compound; symmetry; system; method; remark; result
VPt7; I4/mmm; -; DFT (PBEsol); -; lowest optical phonon at the zone centre (negative if imaginary) 84.05 cm⁻¹
Ga2AlN2As; P3m1; S substituting for As (next to 1 Al and 3 Ga), 12.5% S; DFT-LDA; -; density of states within about 0.4 eV of the Fermi level 0.128 states/eV per atom
B3NPAs; Cm; (010) surface plane, slab thickness = 4.4 Å; DFT (PBEsol); -; electron affinity 4.97 eV
AgScF4; P2_1/c; (110) surface plane, slab thickness = 9.7 Å; HISS; doubtful: it includes the strain energy of another functional's geometry; surface energy 0.45 J/m²
Pt8Mg; I4/mmm; (110) surface plane, slab thickness = 17.6 Å; PET-OMAD-S (machine-learned potential); -; surface energy 2.01 J/m²
palladium monotelluride (PdTe); R3m; (11-20) surface plane, slab thickness = 11.0 Å; r²SCAN+rVV10; -; work function 5.06 eV
Sn2CuNi; P-3m1; -; r2SCAN meta-GGA; -; "lattice constant a 4.019 Å; lattice constant c 5.061 Å"
CsHO; Pnma; (110) surface plane, slab thickness = 9.2 Å; HISS; -; electron affinity 0.60 eV
In2Ti5Sb; I4/mmm; neutral antisite Sb on the In sublattice, pure-element reservoirs, 32-atom supercell; r²SCAN+SOC; doubtful: it includes the strain energy of another functional's geometry; formation energy -0.17 eV
Bi3Ir4AsS4; R3; -; HSE06 hybrid DFT; -; "shear modulus (Hill average) 92.99 GPa; Young's modulus (Hill average) 231.5 GPa; energy of mixing from IrBiS and IrAsS in the P213 structure 46.97 meV/atom; Poisson's ratio (Hill average) 0.245; longitudinal speed of sound in a polycrystal 4.811 km/s; transverse speed of sound in a polycrystal 2.796 km/s"
WMg3N3; Cmcm; (001) surface plane, slab thickness = 6.6 Å; HSE06 hybrid DFT; -; computed band gap 0.00 eV
wurtzite-derived Zn2PN3; -; substitutional Pb impurity at the Zn site, 1/12 substitution; DFT (PBEsol); -; substitution energy 3.57 eV